DFT results

Crystal; Space group; System; Method; Remark; Result
amorphous 2:1:3 indium-gallium-zinc oxide; -; "O atom (neighbours Zn at 1.94 Å (which has 5 O), Zn at 2.01 Å (4 O), In at 2.21 Å (6 O), In at 2.21 Å (5 O); 3.73 Å from the defect) at an O vacancy (charge 0; the missing O was bonded to 1 Ga and 3 Zn; nearest metals Ga at 1.6 Å, Zn at 1.7 Å, Zn at 1.9 Å, Zn at 2.4 Å and Zn at 3.4 Å)"; r2SCAN ΔSCF; "not checked against measurements; a learned potential made the glass"; core-level O 1s binding-energy shift (relative to its element's mean in the defect-free film) -0.18 eV
Pt(111)-electrode/monoclinic HfO2(010)/Pt(111)-electrode structure; -; "O atom (bonded to 4 Hf at 2.14 to 2.25 Å; 3.6 Å from the defect's centre; 4.2 Å into the monoclinic HfO2(010) from the electrode's outer plane) at F on O's site (2.4 Å into the monoclinic HfO2(010) from the electrode's outer plane) in a stack"; LAK ΔSCF on r2SCAN geometries; "atoms' shifts narrowly missed their lab check; one small model of the interface"; core-level O 1s binding-energy shift (relative to the same atom without the defect) 0.18 eV
SiO2 on Si(110); -; "O atom (bonded to 2 Si at 1.61 to 1.65 Å with an angle of 153°; 3.2 Å from the defect's centre; 0.4 Å into the amorphous SiO2 from the interface) at interstitial O (charge 0; 0.3 Å into the Si from the interface) in a stack"; HSE06 ΔSCF; "atoms' shifts narrowly missed their lab check; one small model of the interface"; core-level O 1s binding-energy shift (relative to the mean line inside the amorphous SiO2 without the defect) -0.88 eV
silanol-terminated SiO2 (α-cristobalite, (101) face) with 4.9 single ≡Si–OH sites per nm²; -; "O atom (in C4H13N2OV; bonded to H and V; accepting 2 H bonds from O) of the adsorbed product of the step O-V(NMe2)3* + H2O → O-V(NMe2)2(OH)* + HNMe2 (earlier: V(NMe2)4 binds at O-H and loses NMe2 as HNMe2), coverage 0.61 per nm²"; PBEsol ΔSCF on r2SCAN+rVV10 geometries; "not checked against measurements; the product may have lower forms"; core-level O 1s binding-energy shift (relative to O bonded to 2 H in gaseous H2O) -2.05 eV
amorphous ternary oxide containing gallium and zinc in a mole ratio of 1 to 2; -; "O atom (of a hydroxyl; neighbours Ga at 1.91 Å (which has 4 O), Zn at 2.02 Å (4 O); H at 0.984 Å; 0.98 Å from the defect) at interstitial H (charge +1; as a hydroxyl; nearest metals Ga at 2.5 Å, Zn at 2.5 Å, Zn at 2.8 Å, Ga at 3.0 Å and Zn at 3.3 Å)"; HSE06 ΔSCF on r2SCAN geometries; "a learned potential made the glass; includes a lasting rearrangement of the glass; without the cell's charged background, about 0.2 eV higher per unit of positive charge"; core-level O 1s binding-energy shift (relative to its element's mean in the defect-free film) 1.42 eV
amorphous ternary oxide containing indium and zinc in a mole ratio of 1 to 5; -; O atom (neighbours Zn at 1.89 Å (which has 4 O), Zn at 1.97 Å (4 O), Zn at 1.98 Å (4 O), Zn at 2.05 Å (4 O)), defect-free, quenched sample 5; HSE06 ΔSCF on r2SCAN geometries; "not checked against measurements; a learned potential made the glass"; core-level O 1s binding-energy shift (relative to its element's mean in the defect-free film) 0.13 eV
amorphous 3:2:1 indium-gallium-zinc oxide; -; "O atom (neighbours In at 2.06 Å (which has 6 O), In at 2.13 Å (5 O), Zn at 2.14 Å (5 O), In at 2.37 Å (4 O); 3.51 Å from the defect) at an O vacancy holding one H (charge -1; as H on metal; the missing O was bonded to 2 In, 1 Ga and 1 Zn; nearest metals Ga at 1.6 Å, In at 2.1 Å, In at 2.2 Å, Zn at 2.9 Å and Zn at 3.0 Å)"; r2SCAN ΔSCF; "not checked against measurements; a learned potential made the glass; it may ionize in a larger cell; metals trap two of the electrons, and in HSE06 such forms are almost never as stable as charge +1; without the cell's charged background, about 0.2 eV higher per unit of positive charge"; core-level O 1s binding-energy shift (relative to its element's mean in the defect-free film) -0.78 eV
monoclinic ZrO2; #14; zirconium-site aluminum neighboring zirconium-site aluminum, charge -2, atom: O with 1 Al at 1.92 Å and 2 Zr at 2.13 to 2.16 Å, 1.9 Å from the defect; PBEsol ΔSCF on r2SCAN geometries; such values missed their lab check; "core-level O 1s binding-energy shift (relative to the same site in the perfect crystal) -0.85 eV; core-level O 1s binding-energy shift (relative to the mean over O's sites in the perfect crystal) -0.63 eV"